Computed values

Ca3ZrSi2O9 (P21/c) | DFT (r2SCAN) | number of electrons in occupied 4d states per Zr atom 1.8 | normalized first moment of the occupied Zr 4d projected density of states about the VBM -2.69 eV | number of electrons in occupied 3p states per Si atom 0.9 | normalized first moment of the occupied Si 3p projected density of states about the VBM -3.76 eV | number of electrons in occupied 2p states per O atom 5.2 | normalized first moment of the occupied O 2p projected density of states about the VBM -2.00 eV
rhombohedral Au8Al3 (R-3c, No. 167) | DFT (r2SCAN) | K0 144 GPa
orthorhombic NiRuIr (Imm2, No. 44) | DFT (r2SCAN) | worst-axis ρ0λ 8.02 ×10⁻¹⁶ Ω m²
TcHICl6 (P1) | r2SCAN+rVV10 | number of electrons in occupied 4d states per Tc atom 5.2 | normalized first moment of the occupied Tc 4d projected density of states about the VBM -3.06 eV | number of electrons in occupied 1s states per H atom 0.5 | normalized first moment of the occupied H 1s projected density of states about the VBM -6.65 eV | number of electrons in occupied 5p states per I atom 4.7 | normalized first moment of the occupied I 5p projected density of states about the VBM -1.14 eV
tetragonal Th5Sc3 (P4/mmm, No. 123) | DFT (r2SCAN) | Th 6d partial density of states at the Fermi level per eV per Th atom 0.94 | Th 5f partial density of states at the Fermi level per eV per Th atom 0.35 | Sc 3d partial density of states at the Fermi level per eV per Sc atom 0.96
orthorhombic CsHgNiF6 (Imma, No. 74) | r2SCAN+U | net magnetization 0.00 μ_B/atom
orthorhombic LaIr5P2 (Immm, No. 71) | DFT (r2SCAN) | R at λ = 450 nm 48 % | R at λ = 550 nm 54 % | R at λ = 633 nm 57 % | R at λ = 650 nm 56 %
monoclinic Y6N3SeS2 (C2/m, No. 12) | DFT (r2SCAN) | average QTAIM atomic volume of Y 14.4 Å3 | average QTAIM atomic volume of N 17.4 Å3 | average QTAIM atomic volume of Se 27.7 Å3 | average QTAIM atomic volume of S 25.6 Å3
HfZrFeCo (F-43m) | DFT (r2SCAN) | ε2^inter(3 eV) 17 | ε2^inter(5 eV) 13
monoclinic C12H18CdN2O6 (C2/c, No. 15) | r2SCAN+rVV10 | number of electrons in occupied 2p states per C atom 2.7 | normalized first moment of the occupied C 2p projected density of states about the VBM -4.53 eV | number of electrons in occupied 2p states per O atom 4.7 | normalized first moment of the occupied O 2p projected density of states about the VBM -3.50 eV
orthorhombic La2Mg4CoIr (Amm2, No. 38) | DFT (r2SCAN) | La 5d partial density of states at the Fermi level per eV per La atom 0.82 | La 4f partial density of states at the Fermi level per eV per La atom 0.10 | Co 3d partial density of states at the Fermi level per eV per Co atom 0.54 | Ir 5d partial density of states at the Fermi level per eV per Ir atom 0.34
rhombohedral ScNi12B6 (R-3m, No. 166) | DFT (r2SCAN) | ε2^inter(3 eV) 10 | ε2^inter(5 eV) 8.8